Compound & System & Method & Remark & Initial-state part of the C 1s shift (relative to C bonded to 3 H and C in gaseous EtCOOH, after adding the adsorbate-free surface's work function) [eV] \\
\hline
uncovered (0001) face of ruthenium & C atom (bonded to 3 H and C) of intact adsorbed EtCOOH, surface coverage 0.99 nm⁻² & r2SCAN ΔSCF on r2SCAN+rVV10 geometries & not checked against measurements & 1.01 \\